formula	space group	case	theory	remark	result
BaTeS3 (011) surface	Pnma, no. 62	-	RPBE	relaxed again to a volume 12% larger than its try's	hydrogen adsorption energy calculated with the RPBE functional 0.51 eV
hafnium tantalum silicide HfTa3Si2	Fmm2, no. 42	-	r2SCAN	-	volume per atom 16.5 Å^3/atom
Ag8Cd3ZrGe4Te12Se4	Cm	(001) surface	r2SCAN+rVV10	-	surface energy γ 0.32 J m-2
Ga2Cu2Te3Se	C2, no. 5	-	HSE06	-	theoretical band gap 1.27 eV